Calculated properties

baddeleyite-type hafnium dioxide, Sn-for-Hf substitution adjacent to a W-for-Hf substitution (Sn_Hf–W_Hf), charge 0, spin 1, about C1 symmetry, nucleus: Hf with 7 O at 2.05 to 2.25 Å, 3.42 Å from the atom with the most spin / DD-PBE0 on HSE06 geometries (remark: hardly checked against measurements for such a metal; the isotropic part lacks core polarization) / Hf-177 isotropic HFCC: 8.26 MHz / dipolar ¹⁷⁷Hf hyperfine coupling constant T (A∥ = a_iso + 2T): 0.28 MHz